Computed values

Compound, Theory, Remark, Hopping diffusion barrier in the easiest direction [eV]
P_1 on Al(100), RPBE, the same calculation in r2SCAN+rVV10 missed its lab check on barriers, 0.844